Calculated properties

monoclinic HfO2 [P21/c], Co on Hf's site, charge -2, spin 3/2, about C1 symmetry; PBEsol on HSE06 geometries; integrated spin density summed over all Co sites: 2.60 electrons; integrated spin density summed over all Hf sites: 0.03 electrons; integrated spin density summed over all O sites: 0.37 electrons